DFT results

When a slab model of the monoclinic ZrO<sub>2</sub> (001) surface (P21/c, free-standing, 6 cation layers) (2×1, no adsorbates, 2 Nd_Zr + 1 V_O / 54 Å², dopants in the outermost cation layer) is calculated with LDA on r2SCAN+rVV10 geometries (remark: the same calculation in r2SCAN+rVV10 missed its lab check; includes a lasting rearrangement of the host; the doped film is only metastable with the dopants in the middle; includes a rearrangement of a face with the dopants in the middle), the neodymium segregation energy relative to the mid-slab position, negative values favorable is -0.709 eV per Nd.